Task: estimate the DFT (r2SCAN) result for tetragonal NaAlSe2 (I-42d).
Answer: hole mass (harmonic mean over directions) 0.639 m_e